DFT (PBE) predicts that Gd<sub>2</sub>SeO [No. 166] has a magnetic moment of 0.00 μB per atom.

rSCAN predicts that Ta<sub>6</sub>VSiC<sub>4</sub> [No. 187] has a magnetic moment of 0.20 μB per atom.

DFT-LDA gives GdYSi<sub>4</sub> [No. 119] a magnetic moment of 1.13 μB per atom.

RPBE gives FeO (ferrous oxide) [No. 225] a magnetic moment of 2.00 μB per atom.

r²SCANh predicts that M'-type dysprosium tantalate (under uniaxial strain of -1% in the [010] direction) (remark: not the ground state) has a magnetic moment of 0.83 μB per atom.

DFT-LDA predicts that Mn<sub>2</sub>NiCuSb<sub>2</sub> [No. 160] (under uniaxial strain of +1.6% in the [0001] direction) has a magnetic moment of 1.39 μB per atom.

DFT-LDA predicts that MnPdNi<sub>2</sub> [No. 160] (remark: not the ground state) has a magnetic moment of 0.21 μB per atom.

DFT (PBEsol) predicts that 2H-silver nickelate [No. 194] has a magnetic moment of 0.20 μB per atom.

PBE+U gives quadruple perovskite Cu<sub>3</sub>Mn<sub>4</sub>BiO<sub>12</sub> a magnetic moment of 0.80 μB per atom.

HSEsol predicts that MnSiN2 [Cm] (-4.5% uniaxial strain along [001]) has a magnetic moment of 0.00 μB per atom.

LDA (VWN) predicts that FePtNi<sub>2</sub> [No. 65] has a magnetic moment of 1.08 μB per atom.

revPBE gives NiPd [No. 187] a magnetic moment of 0.53 μB per atom.

DFT (PBE) gives Co3Pt2Ni3 [P4mm] a magnetic moment of 1.03 μB per atom.

r2SCAN meta-GGA gives MnCoFe<sub>2</sub> [No. 12] (sheared by +3.38% between the [100] and [010] axes) a magnetic moment of 2.51 μB per atom.

PBE+U predicts that Rb<sub>2</sub>K<sub>2</sub>V<sub>2</sub>O<sub>5</sub> [No. 14] has a magnetic moment of 0.00 μB per atom.

DFT (PBE) predicts that TaVO4 [Cmmm] (spins alternating (001) planes) has a magnetic moment of 0.00 μB per atom.

DFT (PBEsol) predicts that TiCo<sub>6</sub>Ge<sub>3</sub>Si<sub>3</sub> [No. 156] (-2% biaxial strain parallel to (0001)) has a magnetic moment of 0.03 μB per atom.

DFT (PBE) gives HfVO<sub>4</sub> [No. 119] (-1% biaxial strain parallel to (001)) a magnetic moment of 0.17 μB per atom.

PBE+U gives La<sub>4</sub>V<sub>6</sub>O<sub>19</sub> [No. 5] a magnetic moment of 0.00 μB per atom.

PW91 predicts that Fe<sub>3</sub>Co<sub>2</sub>Ni [No. 123] has a magnetic moment of 2.01 μB per atom.

WC predicts that WMoCo<sub>6</sub> [No. 187] has a magnetic moment of 0.16 μB per atom.

DFT (PBEsol) predicts that Cs2MnF6 [Fm-3m] has a magnetic moment of 0.33 μB per atom.

DFT-LDA predicts that TiVO<sub>4</sub> [No. 119] (sheared by +2.25% between the [110] and [001] axes) has a magnetic moment of 0.15 μB per atom.

DFT-LDA gives AgCo<sub>5</sub>Sn<sub>2</sub> [No. 6] a magnetic moment of 0.55 μB per atom.

r2SCAN meta-GGA predicts that CsCoFeF<sub>6</sub> [No. 15] has a magnetic moment of 0.00 μB per atom.

BLYP gives CoPdB [No. 46] a magnetic moment of 0.28 μB per atom.

DFT (PBEsol) predicts that MoCo2Ni [Pmm2] has a magnetic moment of 0.51 μB per atom.

DFT (PBE) predicts that B2 CoFe [Pm-3m] has a magnetic moment of 2.28 μB per atom. As measured, it has a saturation moment per atom of 2.5 μB (0 K).

DFT (PBE) predicts that NaSr4Fe10P10 [I4/m] has a magnetic moment of 0.00 μB per atom.

DFT (PBEsol) predicts that hexagonal Mn<sub>5</sub>Si<sub>3</sub> has a magnetic moment of 1.40 μB per atom.

DFT (PBE) predicts that Fe<sub>3</sub>Pd<sub>5</sub>Ag<sub>2</sub> [No. 12] has a magnetic moment of 1.09 μB per atom.

r2SCAN meta-GGA gives an ultrathin sheet of VOBr (vanadium(III) oxybromide) a magnetic moment of 0.67 μB per atom.